- IrNiCu2 (C2/m, No. 12), (100) plane strained biaxially by -1%: r2SCAN meta-GGA lattice constant a 8.666 Å, lattice constant b 2.540 Å, lattice constant c 4.390 Å, density 13.23 g/cm³, mean distance to the nearest neighbour 2.516 Å, shortest distance from Ni to its first shell of neighbours 2.536 Å
- InF3 (R-3c, No. 167), under biaxial strain of -3% in the (0001) plane, other dimensions fixed: MS2 computed smallest direct gap 4.697 eV; vs experimental value: unstrained InF3 (R-3c): band gap = 8.2 eV
- PbMnMgF6 (P312, No. 149): PET-OMat-S (machine-learned potential) lowest optical phonon at the zone centre (negative if imaginary) 78.63 cm⁻¹
- FrAgSnCl2F4 (C2, No. 5): HSE06+BSE binding energy of the lowest direct exciton 2.036 eV
- Bi2Ir2O7 pyrochlore, uniaxially strained by -0.8% along [111]: r2SCAN meta-GGA density of states within about 0.4 eV of the Fermi level 0.333 states/eV per atom, energy relative to the unstrained cell 0.634 meV/atom, uniaxial stress, positive in tension -1.884 GPa
- LaIr2Ga2 (P4/nmm, No. 129): GGA-PBEsol density of states within about 0.2 eV of the Fermi level 0.453 states/eV per atom, shear modulus (Hill average) 41.04 GPa, Young's modulus (Hill average) 112.7 GPa, elastic constant C11 209.8 GPa, elastic constant C12 99.45 GPa, elastic constant C13 125.7 GPa
- CO2 (Pa-3): DFT-LDA (remark: doubtful) hole mass (harmonic mean over directions) 5.193 m_e
- SrZrSe3 (Pnma), +1% uniaxial strain along [001]: r2SCAN meta-GGA volume 26.4 Å³/atom